dissociation of adsorbed (CH3)2NNH2 to adsorbed CH3N(CH2)NH2 and H on Ir(111) with 3.1 preadsorbed acetylacetonate ligands per nm², 1.61 nm² cell, acac: acetylacetonate by harmonic transition-state theory on optB88-vdW//rev-vdW-DF2 (remark: the same calculation in rev-vdW-DF2 missed its lab check on clean surfaces' barriers; the layer has a lower arrangement that the search missed; the layer rearranges into a higher form than its reference, and a lower one may exist; the search may have missed a lower arrangement of the layer; may be too fast, as any rise to the separated fragments isn't counted) → log10 of the forward rate constant in s⁻¹ (200 °C) -1.2, log10 of the forward rate constant in s⁻¹ (300 °C) 0.8, log10 of the forward rate constant in s⁻¹ (400 °C) 2.2, log10 of the reaction probability per collision from the gas (300 °C, if the layer doesn't block it) -10.9
chlorine-assisted abstraction NH3* + Cl* → NH2* + HCl* on Ru(0001) precovered with 5.9 Cl per nm², 1.02 nm² of surface per periodic cell by harmonic transition-state theory on r2SCAN+rVV10//rev-vdW-DF2 (remark: the same calculation in rev-vdW-DF2 missed its lab check on clean surfaces' barriers) → log10 of the forward rate constant in s⁻¹ (200 °C, per site at unit coverages) -7.8, log10 of the forward rate constant in s⁻¹ (300 °C, per site at unit coverages) -4.3, log10 of the forward rate constant in s⁻¹ (400 °C, per site at unit coverages) -1.9, log10 of the backward rate constant in s⁻¹ (300 °C, per site at unit coverages) 8.4